Simulation summary

Ge(111), with one H on each top Ge atom, etch step (*Ge)SiHF2 → *GeH + SiF2(g) (SiF2 leaving), 1.25 nm² cell
functional: r2SCAN+rVV10
length of the newly formed Ge–H bond in the product: 1.54 Å